DFT results

| formula | symmetry | system | functional | theoretical bandgap energy [eV] |
|---|---|---|---|---|
| Cd1 Hg1 Te2 | No. 14 | two-dimensional structure, 1 layer thick | rVV10 | 1.2 |
| Nb2WGe2 | P4/mbm | - | HISS+SOC | 0.0 |